Relaxed structures from a DFT study of these cases:
- an As dangling bond (backed by two Ga and one Al) with S in place of the As near the interface of Al2O3 on As-terminated GaAs(001)
- an As dangling bond (backed by two Ga and one Al) near the interface of Al2O3 on As-terminated GaAs(001)

They can include metastable forms and reference structures, such as a clean host or a free molecule. Learned potentials proposed many of the starting structures, and made any amorphous part.

A periodic cell (Al56As55Ga48H3O78S), relaxed in HSE06:
241
Lattice="11.3358 0 0 0 11.3358 0 -0.0883 -0.3394 31.3893" pbc="T T T"
As 9.648 3.49 0.028
As 3.575 3.567 0.28
As 7.562 7.354 0.287
As 0.866 0.39 0.377
S 1.437 6.816 0.352
As 10.365 9.99 0.546
As 4.869 10.172 0.733
As 6.569 0.603 0.903
Ga 8.629 5.319 1.356
Ga 11.186 2.556 1.603
Ga 5.374 2.718 1.737
Ga 2.682 5.372 1.667
Ga 0.147 8.028 1.787
Ga 5.908 8.195 1.866
Ga 2.769 11.029 1.873
Ga 8.602 10.942 2.059
As 7.096 4.005 2.966
As 1.327 3.901 3.124
As 9.89 6.689 3.079
As 4.257 6.766 3.051
As 4.14 1.187 3.262
As 9.958 1.181 3.266
As 1.463 9.506 3.251
As 7.159 9.559 3.433
Ga 8.422 2.593 4.547
Ga 5.678 5.348 4.484
Ga 11.282 5.308 4.561
Ga 2.895 8.099 4.622
Ga 0.019 10.998 4.621
Ga 5.622 11.062 4.65
Ga 2.736 2.586 4.655
Ga 8.591 8.071 4.682
As 7.069 1.143 6.013
As 9.861 3.939 6.022
As 4.25 3.977 5.988
As 1.411 6.704 5.994
As 7.064 6.708 6.022
As 4.238 9.589 6.037
As 9.958 9.572 6.046
As 1.394 1.092 6.057
Ga 5.638 2.544 7.426
Ga 11.282 2.5 7.442
Ga 0.035 8.145 7.437
Ga 5.672 8.174 7.435
Ga 8.493 11.013 7.419
Ga 2.827 5.339 7.453
Ga 8.468 5.325 7.473
Ga 2.821 11.006 7.469
As 9.913 6.758 8.848
As 4.25 1.109 8.855
As 9.889 1.081 8.875
As 1.392 3.907 8.854
As 7.05 3.917 8.884
As 4.239 6.774 8.864
As 1.411 9.566 8.873
As 7.083 9.595 8.853
Ga 2.816 2.501 10.286
Ga 8.467 2.498 10.299
Ga 11.305 5.325 10.273
Ga 5.653 5.364 10.288
Ga 2.823 8.17 10.31
Ga 8.499 8.167 10.276
Ga 5.676 11.035 10.276
Ga 11.305 10.966 10.278
As 1.398 1.046 11.668
As 7.093 1.077 11.745
As 4.235 3.954 11.692
As 9.848 3.958 11.705
As 1.393 6.719 11.704
As 7.095 6.751 11.718
As 4.247 9.625 11.682
As 9.876 9.572 11.726
Ga 11.255 2.457 13.007
Ga 5.691 2.576 13.098
Ga 11.265 8.094 13.105
Ga 5.694 8.231 13.067
Ga 2.837 11.018 13.137
Ga 2.807 5.322 13.157
Ga 8.452 5.34 13.238
Ga 8.496 10.987 13.212
As 1.359 3.78 14.432
As 9.956 1.098 14.545
As 4.263 1.198 14.485
As 4.301 6.823 14.488
As 1.383 9.504 14.457
As 7.039 9.55 14.619
As 7.041 3.895 14.683
As 9.906 6.742 14.668
Ga 11.225 5.046 15.904
Ga 2.835 8.183 15.904
Ga 0.11 10.978 15.91
Ga 5.662 11.142 15.91
Ga 2.796 2.503 15.987
Ga 5.492 5.32 16.016
Ga 8.537 2.435 16.09
Ga 8.538 8.235 16.132
As 1.932 6.071 16.99
As 3.69 10.212 17.149
As 9.554 10.179 17.152
As 1.86 0.611 17.398
As 3.696 4.361 17.425
As 10.135 3.595 17.507
As 7.051 6.685 17.511
As 7.035 1.029 17.558
H 5.939 2.116 17.73
H 1.476 6.341 18.406
Al 8.697 5.202 18.593
Al 10.022 9.837 19.421
Al 4.222 10.25 19.501
O 9.726 6.106 19.702
Al 6.376 7.383 19.73
O 10.88 8.327 19.962
O 5.042 8.715 20.012
O 5.294 0.275 20.099
O 8.392 10.122 20.127
O 8.182 4.322 20.153
O 2.555 10.292 20.18
Al 7.26 0.119 20.289
O 2.715 1.974 20.28
O 2.216 7.474 20.252
Al 1.468 0.556 20.425
O 5.468 3.234 20.435
Al 1.17 9.062 20.407
O 0.049 10.642 20.428
O 5.109 6.247 20.465
O 8.248 1.59 20.577
Al 4.431 1.78 20.586
O 0.248 1.948 20.62
O 0.346 4.619 20.635
Al 3.925 7.542 20.717
Al 7.239 3.058 20.821
O 2.831 4.665 20.824
Al 1.54 5.893 20.806
O 7.723 7.739 20.802
Al 9.875 4.75 20.928
Al 9.573 7.415 20.922
Al 1.521 3.25 20.955
Al 4.582 4.684 21.144
Al 9.975 1.651 21.301
Al 7.856 9.23 21.867
O 9.681 3.261 22.075
O 7.196 10.91 22.123
O 9.72 6.048 22.176
O 9.588 8.893 22.153
O 1.046 9.038 22.181
O 1.766 0.606 22.294
O 4.392 1.687 22.356
Al 10.917 10.11 22.393
O 10.139 0.394 22.512
O 1.317 6.355 22.52
O 3.753 7.712 22.451
O 7 2.9 22.598
O 1.465 3.425 22.899
O 4.838 4.514 22.861
Al 3.397 0.381 23.031
Al 2.06 7.9 23.027
O 4.127 10.231 22.968
O 6.664 8.519 23.183
Al 4.922 8.8 23.289
Al 5.439 2.601 23.449
Al 8.556 3.053 23.424
Al 1.332 1.78 23.581
Al 1.3 5.041 23.704
Al 7.508 0.217 23.752
Al 9.518 5.924 23.897
O 8.632 1.539 24.235
O 11.186 10.307 24.2
O 6.01 0.928 24.37
O 8.476 4.501 24.375
Al 10.038 0.395 24.544
O 2.733 1.122 24.503
O 8.746 7.381 24.466
O -0.038 1.776 24.63
Al 4.592 5.044 24.594
O 11.081 5.344 24.637
O 2.749 5.588 24.588
O 8.646 10.407 24.567
O 2.044 8.458 24.685
Al 6.726 7.66 24.83
O 4.953 3.313 24.955
O 6.275 5.928 25.028
O 4.91 8.229 24.957
Al 9.111 8.88 25.342
Al 0.767 9.501 25.407
Al 7.486 4.888 25.845
Al 3.464 8.997 25.829
Al 5.605 0.358 26.002
O 4.244 10.587 25.959
Al 2.853 0.531 26.186
O 7.568 8.509 26.267
O 10.721 8.733 26.303
Al -0.025 1.958 26.413
Al 2.722 6.031 26.371
O 1.915 10.325 26.388
O 10.295 0.493 26.518
O 4.132 5.029 26.482
Al 10.802 5.088 26.456
O 8.99 5.599 26.613
Al 4.724 3.379 26.73
O 4.452 1.508 26.834
O 1.703 1.845 26.829
O 6.979 0.053 26.934
O 1.115 5.601 26.933
O 10.615 3.447 26.968
O 6.541 3.833 26.968
O 3.139 7.672 26.99
Al 7.708 8.382 27.991
Al 11.104 8.661 28.124
Al 10.323 0.291 28.289
O 3.763 3.141 28.42
Al 8.829 5.636 28.394
O 7.411 6.716 28.48
Al 6.935 0.111 28.648
Al 1.72 2.339 28.571
O 9.396 8.575 28.626
Al 4.445 1.383 28.736
O 11.202 1.753 28.724
Al 6.794 3.565 28.739
O 10.545 5.489 28.687
O 1.01 7.576 28.71
O 0.194 10.317 28.666
Al 1.036 5.701 28.826
Al 2.934 7.685 28.799
O 8.46 4.013 28.884
O 5.134 -0.255 28.991
O 6.226 1.919 28.989
O 8.797 -0.02 29.124
O 2.663 0.88 29.078
Al 10.548 3.526 29.083
O 1.065 3.883 29.134
O 2.87 5.869 29.07
O 7.097 9.514 29.214
O 4.818 7.769 29.308
O 5.647 4.855 29.41
O 2.93 9.418 29.37
Al 3.888 4.479 29.631
Al 1.746 10.734 29.563
Al 6.1 6.564 29.744
Al 4.742 9.532 29.736
Al 8.783 9.69 29.975
H 6.851 0.423 30.833

A periodic cell (Al56As55Ga48H3O78S, charge +2), relaxed in HSE06:
241
Lattice="11.3358 0 0 0 11.3358 0 -0.0883 -0.3394 31.3893" pbc="T T T"
As 3.55 3.538 0.258
As 10.468 4.424 0.251
As 7.525 7.401 0.323
As 0.845 0.404 0.376
S 0.737 6.127 0.445
As 10.332 10.001 0.546
As 4.824 10.173 0.714
As 6.521 0.584 0.913
Ga 8.508 5.502 1.583
Ga 11.323 2.557 1.719
Ga 5.316 2.675 1.747
Ga 2.665 5.184 1.785
Ga 11.257 8.005 1.856
Ga 5.844 8.216 1.877
Ga 2.738 11.024 1.881
Ga 8.544 10.921 2.068
As 7.051 3.969 2.964
As 4.17 6.771 3.022
As 9.894 1.211 3.223
As 1.428 9.439 3.196
As 4.102 1.162 3.295
As 1.34 3.847 3.311
As 9.797 6.725 3.281
As 7.104 9.556 3.461
Ga 5.618 5.349 4.481
Ga 8.391 2.596 4.589
Ga 2.842 8.083 4.65
Ga 11.317 10.986 4.578
Ga 11.253 5.304 4.676
Ga 5.586 11.056 4.689
Ga 2.76 2.515 4.788
Ga 8.488 8.13 4.823
As 7.039 1.14 6.034
As 4.248 3.976 6.027
As 1.387 6.709 6.045
As 4.192 9.573 6.047
As 1.341 1.033 6.081
As 9.818 3.918 6.068
As 6.983 6.688 6.056
As 9.934 9.613 6.074
Ga 5.627 2.54 7.474
Ga 11.248 2.469 7.482
Ga 2.805 5.33 7.5
Ga 8.416 5.316 7.513
Ga -0.004 8.158 7.476
Ga 5.609 8.163 7.48
Ga 2.78 10.972 7.509
Ga 8.464 11.028 7.468
As 4.216 1.095 8.861
As 9.858 1.076 8.918
As 1.364 3.888 8.865
As 7.024 3.907 8.925
As 4.201 6.764 8.905
As 9.873 6.756 8.856
As 1.379 9.549 8.912
As 7.048 9.585 8.861
Ga 2.791 2.486 10.31
Ga 8.442 2.494 10.346
Ga 11.273 5.317 10.285
Ga 5.625 5.356 10.327
Ga 8.462 8.16 10.3
Ga 5.645 11.026 10.295
Ga 11.277 10.954 10.318
Ga 2.788 8.156 10.356
As 1.376 1.036 11.686
As 4.207 3.939 11.707
As 9.827 3.956 11.723
As 1.36 6.699 11.72
As 7.07 6.743 11.737
As 4.222 9.617 11.697
As 9.845 9.557 11.741
As 7.062 1.063 11.759
Ga 11.236 2.452 13.022
Ga 5.666 2.565 13.116
Ga 11.238 8.079 13.122
Ga 5.667 8.223 13.086
Ga 2.782 5.306 13.176
Ga 2.817 11.009 13.159
Ga 8.47 10.975 13.228
Ga 8.43 5.333 13.261
As 1.344 3.764 14.444
As 9.936 1.088 14.545
As 4.242 1.189 14.498
As 4.275 6.809 14.493
As 1.362 9.488 14.461
As 7.019 9.537 14.626
As 7.021 3.882 14.691
As 9.889 6.728 14.68
Ga 11.21 5.031 15.911
Ga 2.812 8.167 15.914
Ga 0.092 10.966 15.91
Ga 5.645 11.128 15.914
Ga 2.78 2.492 16.005
Ga 5.473 5.309 16.02
Ga 8.523 2.422 16.095
Ga 8.524 8.224 16.136
As 1.912 6.056 16.998
As 3.673 10.197 17.14
As 9.531 10.177 17.141
As 1.842 0.594 17.401
As 3.681 4.352 17.434
As 10.129 3.571 17.507
As 7.043 6.673 17.493
As 7.024 1.014 17.556
H 5.927 2.099 17.738
H 1.441 6.32 18.412
Al 8.697 5.197 18.567
Al 10.04 9.832 19.398
Al 4.238 10.239 19.479
O 9.737 6.105 19.665
Al 6.395 7.377 19.713
O 10.904 8.324 19.941
O 5.064 8.711 20
O 5.304 0.261 20.084
O 8.191 4.325 20.133
O 8.414 10.119 20.116
Al 7.274 0.115 20.25
O 2.241 7.48 20.229
O 2.577 10.291 20.17
O 2.734 1.972 20.255
Al 1.488 0.552 20.388
O 5.482 3.222 20.406
O 5.132 6.238 20.449
Al 1.195 9.06 20.384
O 0.063 10.638 20.414
O 8.268 1.583 20.549
Al 4.448 1.769 20.561
O 0.269 1.943 20.596
O 0.364 4.618 20.599
Al 3.948 7.534 20.694
Al 7.254 3.05 20.783
O 2.846 4.667 20.795
Al 1.555 5.896 20.758
O 7.743 7.735 20.782
Al 1.539 3.252 20.907
Al 9.893 4.746 20.885
Al 9.591 7.411 20.888
Al 4.596 4.672 21.106
Al 9.993 1.646 21.264
Al 7.88 9.233 21.832
O 9.706 3.257 22.041
O 9.745 6.044 22.137
O 9.607 8.886 22.136
O 7.203 10.907 22.099
O 1.07 9.042 22.162
O 1.788 0.6 22.27
O 4.413 1.674 22.336
O 3.783 7.708 22.43
Al 10.937 10.103 22.353
O 10.157 0.391 22.489
O 1.336 6.361 22.48
O 7.018 2.896 22.563
O 4.85 4.483 22.83
O 1.485 3.428 22.862
Al 3.412 0.381 23.014
Al 2.088 7.902 22.992
O 4.104 10.214 23.048
O 6.691 8.52 23.168
Al 4.949 8.793 23.269
Al 5.459 2.612 23.413
Al 8.574 3.052 23.378
Al 1.355 1.786 23.528
Al 1.325 5.043 23.645
Al 7.514 0.221 23.719
Al 9.54 5.926 23.848
O 8.646 1.544 24.205
O 11.189 10.294 24.178
O 8.503 4.5 24.338
O 6.022 0.929 24.352
Al 10.047 0.394 24.467
O 2.747 1.145 24.488
Al 4.628 5.043 24.547
O 2.786 5.58 24.531
O 8.775 7.372 24.459
O -0.021 1.774 24.576
O 11.108 5.35 24.603
O 8.657 10.417 24.552
O 2.063 8.427 24.669
Al 6.754 7.666 24.807
O 5.05 3.336 24.949
O 4.939 8.231 24.947
O 6.293 5.931 24.999
Al 9.14 8.888 25.307
Al 0.789 9.486 25.367
Al 7.503 4.881 25.79
Al 3.493 9.012 25.788
Al 5.628 0.373 25.982
O 4.265 10.601 25.987
Al 2.867 0.527 26.156
Al 0.004 1.965 26.328
Al 2.753 6.064 26.278
O 7.603 8.504 26.258
O 10.748 8.736 26.292
Al 10.834 5.121 26.403
O 1.93 10.319 26.352
O 10.317 0.539 26.53
O 4.138 5.035 26.465
O 8.996 5.559 26.597
Al 4.766 3.403 26.712
O 4.479 1.537 26.826
O 1.7 1.821 26.839
O 7.001 0.079 26.925
O 10.682 3.464 26.943
O 1.156 5.645 26.887
O 6.592 3.869 26.99
O 3.17 7.679 26.964
Al 7.749 8.384 27.976
Al 11.138 8.695 28.099
Al 10.345 0.344 28.288
O 3.795 3.16 28.43
Al 8.852 5.61 28.365
O 7.471 6.716 28.513
Al 6.959 0.13 28.63
Al 1.751 2.35 28.56
O 10.582 5.511 28.597
O 9.433 8.611 28.622
Al 4.475 1.401 28.713
Al 6.851 3.569 28.74
O 1.038 7.602 28.721
O 0.216 10.356 28.666
O 11.178 1.81 28.823
Al 1.081 5.735 28.753
Al 2.976 7.707 28.755
Al 10.613 3.579 28.899
O 5.163 -0.233 28.992
O 6.268 1.934 29.005
O 8.561 3.968 28.96
O 8.816 0.029 29.14
O 2.687 0.899 29.087
O 1.112 3.92 29.052
O 2.884 5.919 29.167
O 7.129 9.524 29.201
O 4.861 7.785 29.285
O 5.691 4.856 29.435
O 2.956 9.426 29.368
Al 1.775 10.75 29.545
Al 3.915 4.498 29.632
Al 6.13 6.575 29.738
Al 4.775 9.547 29.71
Al 8.808 9.727 29.939
H 6.803 0.425 30.846
